an ordered W0.75Mo0.25C(100) slab (Imm2) (4.3 Å thin film) was studied in DFT-PBEsol, where its surface energy equals 4.11 J/m2. a half-Heusler HfRhAs(110) slab (6.4 Å thin film) was studied in PET-MAD-S 1.6 (machine-learned potential), where its surface energy equals 1.90 J/m2. a Ga4BAs4Sb(11-20) slab (R3m) (7.9 Å thin film) was studied in DFT (r2SCAN), where its surface energy equals 0.46 J/m2. a V4GaGe(110) slab (P4/mmm) (8.9 Å thin film) was studied in PET-OMat-S (machine-learned potential), where its surface energy equals 1.88 J/m2.